With DFT (PBE), we obtain for Ta replacing Mo in Mo2 Si6 W1 (C222) (12.5% Ta) a unit-cell parameter a of 4.635 Å, a unit-cell parameter b of 8.031 Å, a cell parameter along the c axis of 6.604 Å, a ⟨d⟩ from the doped site to its 10 NNs of 2.652 Å and a ΔV/V (per-atom volumes) of 0.663 %.
Calculations on Al1 As4 Ga4 P1 (Imm2) with DFT (r2SCAN) yield a mean atomic volume of 22.3 Å³/atom.
Calculations on a (001) film of MoPt (about 10 Å thick ({10-10} on the underlying hexagonal axes), with Ge for the outermost Pt) with vdW-DF-cx yield a work function Φ of 4.57 eV.
Calculations on a neutral vacancy on the Si sublattice in C1 Si1 (I4/mmm) (under +2% of biaxial strain in the (001) plane, 32-atom cell, Si-rich) with SevenNet-l3i5 (machine-learned potential) yield a defect formation energy of 1.21 eV.
With DFT (LDA), we obtain for a Ga1 Li2 Rh1(110) slab (F-43m) (8.4 Å film) a density of states within about 0.2 eV of the Fermi energy of 0.436 states/eV per atom.
With HSE06@PBE, we obtain for an ordered Cd0.5Zn0.5S(11-20) slab (P3m1) (5.9 Å film) a computed band gap of 3.33 eV.
With DFT (PBEsol), we obtain for Ba3 Ge1 O5 (I4/mcm) a formation enthalpy of -2.62 eV atom⁻¹.
With DFT (PBEsol), we obtain for a neutral native Al interstitial in ordered In0.5Al1.5O3 (R-3) (30-atom cell, from the pure elements) (remark: doubtful) a defect formation energy of 2.97 eV.
With PET-OMat-S+D3(BJ) (machine-learned potential), we obtain for Mo1 Se3 Te3 W2 (Cm) a mean atomic volume of 22.0 Å³/atom.
Calculations on Au1 I1 (P42/ncm) with PBE+D3(BJ) yield a direction-averaged hole mass mh (harmonic mean) of 0.517 m_e.
Calculations on a cubic VFeSb(110) slab (8.2 Å film) with DFT (LDA) yield a net magnetization of 0.00 Bohr magnetons per atom.
Calculations on Nb1 P1 Sc1 Te2 (R3m) with DFT (LDA) yield a density of states within about 0.2 eV of the Fermi energy of 0.693 states/eV per atom.
Calculations on a sheet of ordered Mg0.5Cd0.5I2 with DFT (PBEsol) (remark: doubtful: it includes the strain energy of another functional's geometry) yield a ΔE_mix vs. isostructural 2D CdI2 and 2D MgI2 of 2.401 meV per atom.
Calculations on an Al2 In1 O6 Sc1(001) slab (P21/c) (5.1 Å film) with vdW-DF-cx (remark: doubtful: it includes the strain energy of another functional's geometry) yield a surface energy σ of 1.31 J m⁻².
With DFT (PBE), we obtain for a neutral vacancy on the Te sublattice in a sheet of Se1 Te1 W1 (36-atom cell, from the pure elements) (remark: doubtful: it includes the strain energy of another functional's geometry) a defect formation energy of 1.55 eV.
Calculations on an AlB2-type MoB2(11-20) slab (4.5 Å film) with DFT (LDA) (remark: doubtful: it includes the strain energy of another functional's geometry) yield a surface energy σ of 2.87 J m⁻².